Within DFT (PBEsol), Hg5Se4Te4Zn3 (Cm) is found to have an energy relative to the composition-weighted average of Zn2SeTe and Hg2SeTe in their P3m1 forms of 13.67 meV atom⁻¹.